DFT results

[DFT (PBEsol)] Pt2AgB (P-3m1): unit cell dimension a = 3.194 Å, cell parameter along the c axis = 6.394 Å, ρ = 14.96 g/cm³, average nearest-neighbor distance = 2.307 Å
[HSE06+D3] tetragonal H4NI: unit cell dimension a = 6.124 Å, cell parameter along the c axis = 4.414 Å, ρ = 2.908 g/cm³, average nearest-neighbor distance = 1.293 Å, avg. distance from I to its 4 NNs = 2.602 Å [experimental value: a = 4.315 Å (tetragonal CsCl type, below -42 C); H4NI (rock-salt, Fm-3m): density 2.5 g/cm³]
[DFT (r2SCAN)] Cs2BaCd2Se4 (C2/m, monoclinic), +3.6% [100] uniaxial strain: unit cell dimension a = 18.07 Å, unit cell dimension b = 4.511 Å, cell parameter along the c axis = 8.714 Å, ρ = 4.747 g/cm³, average nearest-neighbor distance = 2.951 Å, smallest first-neighbour distance of barium = 3.247 Å
[DFT (r2SCAN)] MgSnP2O8 (C2/m): unit cell dimension a = 7.917 Å, unit cell dimension b = 5.265 Å, cell parameter along the c axis = 6.558 Å, ρ = 4.046 g/cm³, average nearest-neighbor distance = 1.606 Å, β (conventional cell) = 91.27 °